Computed values

[r²SCAN+U] Zn7Ni8CoO16 [R-3m]: bulk modulus = 203 GPa